DFT results

compound & symmetry & theory & result \\
\hline
WPt$_{4}$Cu & #12 & DFT-r2SCAN & interband ε2 (3 eV) 21; interband ε2 (5 eV) 7.5 \\
Sr$_{2}$ZnGa$_{2}$ & #12 & DFT-r2SCAN & shear modulus 23.0 GPa; Young's modulus 57.2 GPa; Poisson ratio 0.25; density 4.81 g/cm³; hydrostatic bulk modulus 37.3 GPa; universal anisotropy index 0.42 \\
WMo$_{2}$Te$_{4}$Se$_{2}$ & #156 & DFT-HSE06 & theoretical least direct gap 0.87 eV; theoretical band gap with spin-orbit coupling 0.71 eV; theoretical least direct gap with spin-orbit coupling 0.71 eV \\
RbAgScCl$_{5}$ & #15 & r²SCAN+rVV10 & field gradient Vzz (Rb) -3.43 ×10²¹ V/m²; field gradient's asymmetry (Rb) 0.68; quadrupole coupling size (Rb) 11.1 MHz; highest NQR line (Rb) 5.95 MHz; field gradient Vzz (Ag) 5.92 ×10²¹ V/m²; field gradient's asymmetry (Ag) 0.54 \\